DFT results

Within r²SCAN on r²SCAN+rVV10 geometries, Al in place of Zr paired with a vacancy of O at the 180° domain wall on (010) in polar orthorhombic (Pca21) ZrO2 (with the tetragonal pattern kept and the polar layers in register, charge +1, defect at (0, 0, 0) and (0.25, -0.25, -0.25) of the non-polar parent's cell, 3-fold O site, one defect per 54 Å² of wall, wall moving with oxygen staying in its cation tetrahedron) (remark: not checked against measurements) is found to have a barrier for the same area of wall without the defect of 0.056 eV.

Within PBEsol on r²SCAN+rVV10 geometries, tetragonal PbTiO3:N (N_O at a head-to-tail 90° DW, wall plane (101)) (-1 charge state, defect on the (0.5, 0.5, 0) site of the nonpolar parent phase's unit cell, one defect for every 89 Å² of wall) (remark: not checked against measurements; a lower bound) is found to have a barrier for the same area of wall without the defect of 0.047 eV.